Task: estimate the rVV10 result for ordered TaWS3.5Se0.5 (space group P3m1).
Answer: computed electronic band gap 0.00 eV

Task: estimate the HISS result for LaCoPoO6 (space group P312) (+1.5% (0001) biaxial strain).
Answer: computed electronic band gap 3.48 eV

Q: What does r²SCAN+SOC give for Ta2HfMoP4 (space group P3m1) (using the Ta2NbMoP4 cell parameters)?
A: The computed electronic band gap is 0.00 eV.

Task: estimate the DD-RSH-CAM result for Rb3CuI2 (space group Immm) (+0.5% (001) biaxial strain).
Answer: computed electronic band gap 3.68 eV

Q: What does EV93 give for ordered PbSnTeS0.5Se0.5 (space group Cm)?
A: The computed electronic band gap is 0.63 eV.

Q: What does r²SCAN+D3(BJ) give for MgLa2HfO6 (space group R-3)?
A: The computed electronic band gap is 4.86 eV.

Q: What does HSE06 give for ordered Cs0.5K1.5S (space group P-4m2)?
A: The computed electronic band gap is 2.91 eV.

Task: estimate the evGW0@r²SCAN result for TlInTe2 (space group I-4m2).
Answer: computed electronic band gap 1.05 eV
In experiments on TlInTe2 (I4/mcm), the band gap is 0.86 eV (indirect).